Simulation summary

At the PBE0-D3(BJ)//ωB97X-D3(BJ) level, the gas-phase dissociation ZnCl(hfac) → ZnCl + hfac (hfac: hexafluoroacetylacetonato) (remark: not checked against measurements) shows a BDE(0 K) of 4.16 eV.
According to PBE0-D3(BJ)//ωB97X-D3(BJ), the gas-phase dissociation HfHF3 → HfF3 + H (remark: not checked against measurements) has a BDE(0 K) of 3.26 eV.
According to B2GP-PLYP-D3(BJ)//ωB97X-D3(BJ), the gas-phase bond fission of GaFCl yielding GaF + Cl (remark: not checked against measurements) has a BDE(0 K) of 1.85 eV.
According to CCSD(T)//ωB97X-D3(BJ), the gas-phase bond fission of GeHFCl2 yielding GeHCl2 + F (remark: not checked against measurements) has a BDE(0 K) of 5.38 eV.
At the CCSD(T)//ωB97X-D3(BJ) level, the gas-phase bond fission of NI2 yielding NI + I (remark: not checked against measurements) shows a BDE(0 K) of 1.25 eV.
According to B2GP-PLYP-D3(BJ)//ωB97X-D3(BJ), the gas-phase dissociation TaF5(NCMe) → TaF5 + MeCN (NCMe: acetonitrile) (remark: not checked against measurements) has a BDE(0 K) of 1.04 eV.
At the r²SCAN-D4//ωB97X-D3(BJ) level, the gas-phase dissociation ZnEt(SMe) → Zn(SMe) + C2H5 (remark: not checked against measurements) shows a BDE(0 K) of 2.60 eV.
At the B2GP-PLYP-D3(BJ)//ωB97X-D3(BJ) level, the gas-phase dissociation SiMe2(OH)2 → SiMe2(OH) + OH (remark: not checked against measurements) shows a BDE(0 K) of 5.69 eV.
At the r²SCAN-D4//ωB97X-D3(BJ) level, the reaction GeF2(NH2)(g) → GeF2(g) + NH2(g) (remark: not checked against measurements) shows a BDE(0 K) of 1.44 eV.
According to B2GP-PLYP-D3(BJ)//ωB97X-D3(BJ), the gas-phase dissociation HfF(NMe2)3 → HfF(NMe2)2 + NMe2 (remark: not checked against measurements) has a BDE(0 K) of 4.17 eV.
According to PBE0-D3(BJ)//ωB97X-D3(BJ), the fragmentation of CF into carbon and fluorine atoms in the vapor phase (remark: not checked against measurements) has a BDE(0 K) of 5.75 eV.
According to ωB97M-V//ωB97X-D3(BJ), the gas-phase dissociation CH2NHMe → MeN=CH2 + H (parent molecule: methylaminomethyl radical) (remark: not checked against measurements) has a BDE(0 K) of 1.51 eV.
According to B2GP-PLYP-D3(BJ)//ωB97X-D3(BJ), the reaction SnH3(OH)(g) → SnH3(g) + OH(g) (remark: not checked against measurements) has a BDE(0 K) of 3.84 eV.
According to PBE0-D3(BJ)//ωB97X-D3(BJ), the gas-phase dissociation MoCpCl(CO)3 → MoCl(CO)3 + Cp (remark: not checked against measurements) has a BDE(0 K) of 3.30 eV.
According to ωB97M-V//ωB97X-D3(BJ), the gas-phase bond fission of ClF3 yielding ClF2 + F (remark: not checked against measurements) has a BDE(0 K) of 2.01 eV.
At the ωB97M-V//ωB97X-D3(BJ) level, the reaction NbF5(PH3)(g) → NbF5(g) + PH3(g) (remark: not checked against measurements) shows a BDE(0 K) of 0.46 eV.
At the B2GP-PLYP-D3(BJ)//ωB97X-D3(BJ) level, the gas-phase bond fission of POF2 yielding PF2 + O (remark: not checked against measurements) shows a BDE(0 K) of 5.06 eV.
According to ωB97M-V//ωB97X-D3(BJ), the gas-phase dissociation W(OMe) → W + OCH3 (remark: not checked against measurements; includes a large, rough spin-orbit shift; a ground state's spin is unsure) has a BDE(0 K) of 4.12 eV.
According to B2GP-PLYP-D3(BJ)//ωB97X-D3(BJ), the reaction Mo(CO)4(NH3)(g) → Mo(CO)3(NH3)(g) + CO(g) (remark: not checked against measurements) has a BDE(0 K) of 1.62 eV.
According to ωB97M-V//ωB97X-D3(BJ), the gas-phase bond fission of SnBrI yielding SnI + Br (remark: not checked against measurements) has a BDE(0 K) of 3.18 eV.
At the r²SCAN-D4//ωB97X-D3(BJ) level, the gas-phase dissociation MgFCl → MgCl + F (remark: not checked against measurements) shows a BDE(0 K) of 5.86 eV.
According to ωB97M-V//ωB97X-D3(BJ), the gas-phase dissociation Mo(O)MeCl → Mo(O)Me + Cl (remark: not checked against measurements) has a BDE(0 K) of 4.67 eV.
At the r²SCAN-D4//ωB97X-D3(BJ) level, the gas-phase bond fission of WF4(NH2) yielding WF3(NH2) + F (remark: not checked against measurements) shows a BDE(0 K) of 5.53 eV.
At the CCSD(T)//ωB97X-D3(BJ) level, the gas-phase dissociation TaHF4 → TaF4 + H (remark: not checked against measurements) shows a BDE(0 K) of 2.93 eV.